Calculated properties

ordered Ga<sub>0.5</sub>Al<sub>0.5</sub>P in P3m1, -2% [0001] uniaxial strain by DFT (PBEsol) => transverse acoustic velocity v<sub>T</sub> in polycrystalline form 3.795 km s⁻¹, Debye temperature from elastic constants 463.2 K
lithium calcium germanate (Li<sub>2</sub>CaGeO<sub>4</sub>) in I-42m, under biaxial strain of +1.5% in the (001) plane by DFT (PBEsol) => transverse acoustic velocity v<sub>T</sub> in polycrystalline form 3.679 km s⁻¹, Debye temperature from elastic constants 549.9 K
copper (Cu) by DFT (PBEsol) => transverse acoustic velocity v<sub>T</sub> in polycrystalline form 2.521 km s⁻¹, Debye temperature from elastic constants 375.2 K [measured: transverse speed of sound 2.325 km/s (293 K), Debye temperature 315 K (fcc, 298 K)]
GaBNP in P3m1 by DFT (PBEsol) => transverse acoustic velocity v<sub>T</sub> in polycrystalline form 5.192 km s⁻¹, Debye temperature from elastic constants 752.4 K
HfSc<sub>3</sub>N<sub>4</sub> in Pm-3m by DFT (PBEsol) => transverse acoustic velocity v<sub>T</sub> in polycrystalline form 5.176 km s⁻¹, Debye temperature from elastic constants 760.9 K
CuAgIn2Te4 in I-4 by PET-OMAD-S (machine-learned potential) => transverse acoustic velocity v<sub>T</sub> in polycrystalline form 1.621 km s⁻¹, Debye temperature from elastic constants 171.8 K
magnesium silicide (Mg<sub>2</sub>Si) in Fm-3m, +1.5% [001] uniaxial strain by DFT (PBEsol) => transverse acoustic velocity v<sub>T</sub> in polycrystalline form 4.668 km s⁻¹, Debye temperature from elastic constants 552.8 K [measured: unstrained Mg2Si (Fm-3m): Debye temperature 398 K]
Na5Mg in P-62m by PET-OMAD-S (machine-learned potential) => transverse acoustic velocity v<sub>T</sub> in polycrystalline form 1.853 km s⁻¹, Debye temperature from elastic constants 192.8 K
zinc-blende ZnS, under biaxial strain of +1.2% in the (001) plane by DFT (PBEsol) => transverse acoustic velocity v<sub>T</sub> in polycrystalline form 2.870 km s⁻¹, Debye temperature from elastic constants 355.9 K [measured: unstrained ZnS (sphalerite, F-43m): transverse speed of sound 2.56 km/s (mean value for mineral); unstrained ZnS (β (cubic), F-43m): Debye temperature 340 K (single crystal)]
Cu<sub>3</sub>AlGa<sub>2</sub>O<sub>6</sub> in C2/m by DFT (PBEsol) => transverse acoustic velocity v<sub>T</sub> in polycrystalline form 3.393 km s⁻¹, Debye temperature from elastic constants 515.3 K
ordered Sr<sub>0.75</sub>Ca<sub>0.25</sub>F<sub>2</sub> in Pm-3m by DFT (PBEsol) => transverse acoustic velocity v<sub>T</sub> in polycrystalline form 2.941 km s⁻¹, Debye temperature from elastic constants 393.8 K
Cd4SeS3 in P-43m by DFT (PBEsol) => transverse acoustic velocity v<sub>T</sub> in polycrystalline form 1.839 km s⁻¹, Debye temperature from elastic constants 209.3 K